Calculated properties

Compound, Space group, Method, Result
TaK3SeS3, R3c, r2SCAN+rVV10, modulus of rigidity (G) 8.1 GPa; elastic modulus 21.3 GPa
ScCuO3, Pnma, r2SCAN+U, cell volume per atom 10 Å3/atom